DFT results

We ran MACE-MPA-0 (machine-learned potential) on the point defect Ge(Ga) in Ga2S2Te [I41md] (1 in 12) and found that its substitution energy E_sub is 1.3 eV.